YGaAlN₃ (Cm) by DFT (LDA) -> harmonic average of the effective mass of holes over crystal directions 1.197 m0
(100)-oriented TiW₃ surface (C2/m), 8.9-Å-thick slab by DFT (LDA) (remark: doubtful: it includes the strain energy of another functional's geometry) -> γ_surf 3.51 J m-2
NiAs, slab cut parallel to the (112̄0) plane, ~7 Å thick, outermost Ni replaced by Mn by revPBE -> magnetic moment per atom 0.60 μB per atom
(010)-oriented CoNiAl₂ surface (Pmc2₁), 9.8-Å-thick slab by PET-OMat-S (machine-learned potential) -> γ_surf 1.80 J m-2
(112̄0)-oriented CuCrSe₂ surface (R3m), 3.7-Å-thick slab by DFT-r2SCAN -> magnetic moment per atom 0.75 μB per atom
(010)-oriented InGa₅P₆ surface (Cm), 17.5-Å-thick slab by DFT-PBEsol -> electron affinity χ 4.38 eV
(110)-oriented B1 ZrN surface, 9.7-Å-thick slab by MACE-MPA-0 (machine-learned potential) -> γ_surf 2.40 J m-2
(001)-oriented Na₄IrO₄ surface (I4/m), 4.8-Å-thick slab by DFT-PBE (remark: doubtful) -> largest single-site spin moment (m_max) 1.655 μB
zinc-blende BeSe (F4̄3m), neutral Se interstitial (Seᵢ), 32-site supercell, μ_Be at the Be-rich limit by DFT-PBEsol (remark: doubtful) -> formation enthalpy 5.55 eV
GaAl2SbAs2 (P3m1), (11-20) surface, 8.4 Å film by HSEsol -> VBM depth below vacuum 5.51 eV
(0001)-oriented In₂O₃ surface (P3₁21), 4.9-Å-thick slab by MACE-MPA-0 (machine-learned potential) -> γ_surf 1.17 J m-2
(100)-oriented In₂GaN₃ surface (I4̄m2), 5.2-Å-thick slab by SCAN -> electron affinity χ 4.77 eV
(110)-oriented HfZrNbN₃ surface (I4mm), 4.5-Å-thick slab by DFT-r2SCAN -> DOS near EF (about ±0.2 eV) 0.427 states/eV per atom
GeAsSe, In at the Ge position (In_Ge) (site 2 of 2) in a sheet, 1 in every 8 substituted by DFT-PBEsol -> a-axis lattice constant 5.049 angstrom, unit-cell parameter b 10.30 angstrom, distance between the outermost atomic planes 3.729 angstrom, mean distance between the dopant and its 4 nearest neighbours 2.628 angstrom, per-atom area change ΔA/A0 1.504 %
(010)-oriented ordered Sn₀.₅Si₀.₅O₂ surface (Cmmm), 6.4-Å-thick slab by DFT-PBEsol -> VBM depth below vacuum 7.57 eV
1T-PtSe₂ (P3̄m1), neutral Se-on-Pt antisite (Se_Pt), 27-atom supercell at -2% equibiaxial strain parallel to (0001), Pt-rich growth conditions by PBE+D3(BJ) -> formation enthalpy 2.17 eV
(010)-oriented orthorhombic InS surface, 16.0-Å-thick slab by WC (remark: doubtful: it includes the strain energy of another functional's geometry) -> γ_surf 0.78 J m-2
YScSi2O7 (C2), Bi substituting for Si, 1 in 6 by r²SCAN+D3(BJ)-ATM (remark: doubtful: it includes the strain energy of another functional's geometry) -> substitution energy E_sub 8.35 eV
alpha-cristobalite SiO2 (P41212), (001) surface, 12.4 Å film by HSEsol -> VBM depth below vacuum 9.39 eV; vs expt.: SiO2 (amorphous): ionisation energy = 9.4 eV
Rh, slab cut parallel to the (111) plane, ~11 Å thick, outermost Rh replaced by Pt by DFT-r2SCAN -> calculated Eg 0.00 eV
(010)-oriented CuInTe₂ surface (C2/m), 4.1-Å-thick slab by DFT-PBE -> nearest-neighbor distance averaged over all atoms 2.517 angstrom, geometric slab thickness excluding atomic radii 3.640 angstrom, shortest interatomic distance 2.418 angstrom
(110)-oriented B2 HfRu surface (Pm3̄m), 9.2-Å-thick slab by DFT-PBE -> DOS near EF (about ±0.2 eV) 0.604 states/eV per atom
MoReS₂Se₂ (Cm), freestanding sheet, 1 layer thick by DFT (LDA) (remark: doubtful: it includes the strain energy of another functional's geometry) -> ΔHf -0.55 eV atom⁻¹
YRe2SiB (Cmcm) by RPBE -> atomic volume 16.4 A^3/atom
Ga₃AlIn₂N₆ (P31m) by DFT-PBEsol (remark: without LO-TO splitting) -> top zone-centre optical mode 725 cm⁻¹
2H-SnS₂ (P3̄m1), freestanding sheet, 4-layer stack by PBE+D3(BJ) -> nearest-neighbor distance averaged over all atoms 2.580 angstrom, distance between the outermost atomic planes 20.42 angstrom, average spacing between adjacent layers 5.821 angstrom
Hf₃SSe₅ (R3) by rev-vdW-DF2 -> calculated minimum direct band gap 1.199 eV
(110)-oriented ScTaFe₂ surface (Fm3̄m), 8.6-Å-thick slab by DFT-PBEsol (remark: doubtful) -> DOS near EF (about ±0.2 eV) 1.101 states/eV per atom
LaS (Immm) by DFT-PBEsol -> a-axis lattice constant 4.103 angstrom, unit-cell parameter b 4.104 angstrom, c 5.803 angstrom, crystal density 5.811 g cm⁻³, nearest-neighbor distance averaged over all atoms 2.902 angstrom, mean separation ⟨d⟩ between lanthanum and its 6 closest neighbors 2.902 angstrom; vs expt.: LaS (Fm-3m): density = 5.61 g/cm³ (x-ray)
Si₇C (Cm), neutral C-on-Si antisite (C_Si) (site 3 of 7), 32-atom host supercell by DFT-PBEsol -> DOS near EF (about ±0.4 eV) 0.151 states/eV per atom
WGeSi (Cmmm) by vdW-DF2 -> DOS near EF (about ±0.2 eV) 0.209 states/eV per atom
rock-salt SrS (Fm-3m) by HSE06@PBE -> calculated largest spacing between adjacent energy levels near the Fermi level 3.558 eV, calculated ε(lowest unoccupied) − ε(highest occupied) 3.558 eV; vs expt.: band gap = 4.1 eV (298 K)